Computed values

SCAN gives a neutral tellurium-on-bismuth antisite defect (Te_Bi) in CuBiOTe in P4/nmm (periodic cell with 32 atoms) a DOS within ~0.4 eV of E_F of 0.177 states/eV per atom.
SevenNet-l3i5 (machine-learned potential) gives In2ScGa2AlN6 in Cm a Voigt–Reuss–Hill shear modulus of 61.12 GPa, a VRH Young's modulus of 161.2 GPa, a highest zone-center phonon frequency of the computed cell of 663.7 cm-1 and a mixing energy relative to In2Ga3AlN6 and In2Sc3AlN6 in the Cm structure of 17.07 meV atom⁻¹.